compound; space group; theory; result
rhombohedral Ni4Pt3; R3; r2SCAN meta-GGA; "ρ_calc 15.12 g/cm³; E_hull (compound itself excluded from the hull) 49 meV per atom; cohesive energy per atom 5.16 eV per atom; density of states at the Fermi energy 1.13 per eV per atom"
TiVO4(NO3); Imm2; r2SCAN+rVV10; "ρ_calc 2.85 g/cm³; E_hull (compound itself excluded from the hull) 26 meV per atom; cohesive energy per atom 5.41 eV per atom"
tetragonal Mg3Co4Ge3; P4/nmm; r2SCAN meta-GGA; "ρ_calc 5.91 g/cm³; E_hull (compound itself excluded from the hull) 10 meV per atom; cohesive energy per atom 3.75 eV per atom; density of states at the Fermi energy 0.44 per eV per atom"
monoclinic Bi2MnHfS6; C2/m; r2SCAN+rVV10; "ρ_calc 6.07 g/cm³; E_hull (compound itself excluded from the hull) 15 meV per atom; cohesive energy per atom 4.34 eV per atom"
monoclinic BiPd2ZrS6; Pm; r2SCAN+rVV10; "ρ_calc 5.45 g/cm³; E_hull (compound itself excluded from the hull) 65 meV per atom; cohesive energy per atom 4.38 eV per atom"
tetragonal Ag2HfTiO5; I4/mmm; r2SCAN meta-GGA; "ρ_calc 7.21 g/cm³; E_hull (compound itself excluded from the hull) 236 meV per atom; cohesive energy per atom 5.63 eV per atom"
orthorhombic Ca3RhBi3; Pmn2_1; r2SCAN meta-GGA; "ρ_calc 6.99 g/cm³; E_hull (compound itself excluded from the hull) 48 meV per atom; cohesive energy per atom 3.43 eV per atom; density of states at the Fermi energy 0.31 per eV per atom"
Co3Ga2; I4/mmm; r2SCAN+rVV10; "ρ_calc 9.10 g/cm³; E_hull (compound itself excluded from the hull) 42 meV per atom; cohesive energy per atom 4.33 eV per atom; density of states at the Fermi energy 0.55 per eV per atom"
rhombohedral VCu3P2; R-3m; r2SCAN+rVV10; "ρ_calc 5.84 g/cm³; E_hull (compound itself excluded from the hull) 176 meV per atom; cohesive energy per atom 4.26 eV per atom; density of states at the Fermi energy 0.27 per eV per atom"
triclinic CaSiAs2S6; P1; r2SCAN meta-GGA; "ρ_calc 2.36 g/cm³; E_hull (compound itself excluded from the hull) 106 meV per atom; cohesive energy per atom 3.73 eV per atom"
tetragonal BiSnF5; P4mm; r2SCAN+rVV10; "ρ_calc 6.67 g/cm³; E_hull (compound itself excluded from the hull) 106 meV per atom; cohesive energy per atom 3.96 eV per atom"
Cr2C; P-3m1; r2SCAN meta-GGA; "ρ_calc 6.35 g/cm³; cohesive energy per atom 4.78 eV per atom; density of states at the Fermi energy 0.715 per eV per atom"